Q: What does DFT (r2SCAN) give for NiAl7 (space group #225) (remark: doubtful)?
A: The near-Fermi-level density of states (DOS, window half-width ≈ 0.4 eV) is 0.443 states/eV per atom.

Task: estimate the MACE-MPA-0 (machine-learned potential) result for Zr2Ni2Sb (space group P4/mbm).
Answer: formation enthalpy -0.6 eV atom⁻¹

Q: What does DFT (r2SCAN) give for the (0001) surface of Pt2Ag (space group P-3m1) (14.0 Å film) (remark: doubtful)?
A: The WF is 5.9 eV.

Q: What does SOGGA give for lutetium substituting for calcium (Lu_Ca) in half-Heusler CaAuBi (1 in 8)?
A: The near-Fermi-level density of states (DOS, window half-width ≈ 0.4 eV) is 0.237 states/eV per atom.